Computed values

compound & symmetry & system & method & calculated energy gap [eV] \\
\hline
SnPbSSe (0 1 0) surface & #11 & 6.3-Å-thick slab & TPSS & 0.74 \\